DFT results

## diamond-cubic Ge (space group Fd-3m)
r²SCAN results
lattice thermal conductivity along the most conductive direction at 300 K (BTE, r2SCAN): 62.24 W m⁻¹ K⁻¹
lattice thermal conductivity enhancement on isotopic purification at 300 K (r2SCAN): 13.6 %

## InAgGeSe₄ (space group #82)
r2SCAN+rVV10 results
lattice thermal conductivity along the most conductive direction at 300 K (BTE, r2SCAN): 2.35 W m⁻¹ K⁻¹